Simulation summary

crystal, system, functional, distance to the membrane center plane [angstrom], net Bader charge of selenium [e], site-projected magnetic moment of Se inside its PAW sphere [μ_B], d_min(guest Se–sheet O) [angstrom], d_min(guest Se–sheet B) [angstrom], largest sheet-atom displacement [angstrom]
one Se atom on free-standing monolayer h-BN with a four-atom hole (one N and its three neighbours) whose 6 rim atoms are replaced by O, at the transition state for passing through, r²SCAN+rVV10, 0.04, -0.03, 1.14, 2.64, 2.98, 0.53